At the rev-vdW-DF2 level, the dissociation of adsorbed CH2CH into adsorbed C2H2 and H on Ir(211) (remark: not checked against measurements) shows a reaction energy (each species adsorbed separately) of -0.43 eV.